compound	system	functional	remark	quadrupole coupling C_Q of ⁶⁷Zn [MHz]	field-gradient asymmetry η
a-InGaZnO₄ (low density, 5.24 g/cc)	Zn atom (bonded to 4 O; 2.64 Å from the defect) at interstitial H (charge -1; as H on metal; nearest metals In at 1.8 Å, In at 1.9 Å, Zn at 2.6 Å, Ga at 2.8 Å and In at 3.4 Å)	r2SCAN meta-GGA	such values missed their lab check; a learned potential made the glass; usually not the lowest form at this charge; includes a lasting rearrangement of the glass	19.3	0.77